- CsCr<sub>2</sub>F<sub>6</sub> [C2, #5]: DFT (r2SCAN) E<sub>form</sub> -2.96 eV/atom
- V2O3F [Imma]: r²SCAN+U+rVV10 E<sub>form</sub> -2.67 eV/atom